Computed values

Within GW (G0W0 from r2SCAN), monoclinic Pb2Ti3O8 [C2/m] is found to have a calculated direct band gap of 3.38 eV, a quasiparticle renormalization factor Z at the VBM of 0.76, a spectral weight of the quasiparticle peak at the CBM of 0.73, a calculated band gap including spin-orbit coupling of 3.14 eV and a calculated direct band gap with SOC of 3.35 eV.